First-principles data

Q: What does DFT (PBE) give for NbRuSr2O6 in P4/mmm, No. 123 (under biaxial strain of -0.8% in the (110) plane)?
A: The volume is 13 Å³ per atom.